α-cristobalite SiO2(101) with 4.9 single silanols per nm², band of the symmetric O-C stretch of CH bonded to two O (one mode per cell) at the reacting site after the step O-Ru(C5H5)* + HCOOH → O-Ru(O2CH)* + CpH (earlier: RuCp2 binds at O-H and loses Cp as CpH), 1.6 nm² cell / PBEsol (remark: not checked against measurements; the product may have lower forms) / IR intensity per cell with the field normal to the surface: 11 km/mol